Computed values

monoclinic HfO2 (space group P21/c), La on Hf's site next to a vacancy of O, charge 0, spin 1/2, on the O site with 3 Hf at a mean 2.08 Å, about C1 symmetry, nucleus: Hf with 7 O at 2.03 to 2.26 Å, 3.52 Å from the atom with the most spin
functional: HSE
spin density integrated over the atom's Voronoi cell: 0.005 electrons
d-projected spin magnetization within the atom's PAW sphere: 0.003 electrons

wurtzite GaN (space group P63mc), interstitial W, charge +3, spin 1/2, about Cs symmetry, nucleus: W with 5 N at 1.97 to 2.49 Å and 1 Ga at 2.40 Å, part of the defect and with the most spin
functional: HSE
spin density integrated over the atom's Voronoi cell: 0.852 electrons
s-projected spin magnetization within the atom's PAW sphere: 0.052 electrons
d-projected spin magnetization within the atom's PAW sphere: 0.772 electrons
f-orbital spin population in the atom's PAW sphere: -0.001 electrons

c-silicon, hydrogen in an interstitial position complexed with the vacancy, charge -1, spin 1, about C3v symmetry, nucleus: Si with 3 Si at 2.34 to 2.37 Å, with the most spin, mean of 3 alike
functional: DD-PBE0 on HSE06 geometries
remark: the ground state is unsure
spin density integrated over the atom's Voronoi cell: 0.333 electrons

4H-silicon carbide (space group P63mc), boron-for-carbon substitution complexed with a boron-for-carbon substitution, 4H polytype, charge +1, spin 1/2, on the quasi-cubic site of C and the quasi-cubic site of C, about C1 symmetry, nucleus: Si with 2 C at 1.83 to 1.84 Å and 2 B at 1.97 to 1.98 Å, 1.98 Å from the atom with the most spin
functional: r²SCAN on HSE06 geometries
remark: probably depends on the cell's size
spin density integrated over the atom's Voronoi cell: 0.001 electrons

ZrSiO4 (space group I41/amd), vacancy of Zr, charge +1, spin 1/2, about C1 symmetry, nucleus: O with 1 Si at 1.63 Å and 2 Zr at 2.11 to 2.32 Å, 2.77 Å from the atom with the most spin
functional: r²SCAN on HSE06 geometries
remark: the state is in doubt
spin density integrated over the atom's Voronoi cell: 0.036 electrons

α-quartz silica (space group P3221), hydrogen in an interstitial position complexed with an arsenic-for-silicon substitution, charge -1, spin 1/2, about C1 symmetry, nucleus: Si with 4 O at 1.58 to 1.63 Å, 2.94 Å from the atom with the most spin
functional: DD-PBE0 on HSE06 geometries
remark: this charge is never the stable one
spin density integrated over the atom's Voronoi cell: 0.008 electrons

β-silicon nitride (space group P63/m), oxygen-for-nitrogen substitution complexed with a boron-for-silicon substitution, charge -1, spin 1/2, on the N site with 3 Si at a mean 1.74 Å, about C1 symmetry, nucleus: Si with 4 N at 1.70 to 1.76 Å, 3.1 Å from the atom with the most spin
functional: HSE
remark: this charge is never the stable one
spin density integrated over the atom's Voronoi cell: 0.031 electrons
s-projected spin magnetization within the atom's PAW sphere: 0.014 electrons
local p-channel spin population (PAW-sphere projection): 0.015 electrons
d-projected spin magnetization within the atom's PAW sphere: 0.002 electrons

m-zirconia, hydrogen in an interstitial position complexed with a fluorine-for-oxygen substitution, charge +1, spin 1/2, on the O site with 3 Zr at a mean 2.09 Å, about C1 symmetry, nucleus: Zr with 6 O at 2.11 to 2.21 Å and 1 F at 2.23 Å, with the most spin
functional: PBEsol on HSE06 geometries
remark: this charge is never the stable one
spin density integrated over the atom's Voronoi cell: 0.298 electrons

wurtzite aluminum nitride (space group P63mc), arsenic-for-nitrogen substitution, charge +3, spin 1/2, about C1 symmetry, nucleus: Al with 4 N at 1.86 to 1.91 Å, 4.97 Å from the atom with the most spin
functional: DD-PBE0 on HSE06 geometries
spin density integrated over the atom's Voronoi cell: 0.008 electrons

zinc-blende gallium arsenide, antisite gallium on the arsenic sublattice, charge -1, spin 1/2, about C3v symmetry, nucleus: Ga with 4 Ga at 2.38 to 2.55 Å, part of the defect and with the most spin
functional: r²SCAN on HSE06 geometries
spin density integrated over the atom's Voronoi cell: 0.218 electrons

zinc-blende gallium phosphide, phosphorus vacancy complexed with a gallium vacancy, charge +1, spin 1/2, about Cs symmetry, nucleus: P with 4 Ga at 2.36 to 2.38 Å, 3.86 Å from the atom with the most spin, mean of 2 alike
functional: HSE
spin density integrated over the atom's Voronoi cell: 0.043 electrons
s-projected spin magnetization within the atom's PAW sphere: 0.002 electrons
local p-channel spin population (PAW-sphere projection): 0.027 electrons

zinc-blende SiGe, hydrogen in an interstitial position complexed with a silicon vacancy, an ordered alloy, charge -1, spin 1, about C3v symmetry, nucleus: Si with 4 Ge at 2.40 Å, 6.14 Å from the atom with the most spin, mean of 3 alike
functional: DD-PBE0 on HSE06 geometries
spin density integrated over the atom's Voronoi cell: 0.012 electrons